orthorhombic Nb3GaC [Cmcm], Nb-site Ti (14-fold site), 1 of 18 replaced
functional: r²SCAN+rVV10+SOC
average DOS within approximately ±0.4 eV of the Fermi level: 0.430 states/eV per atom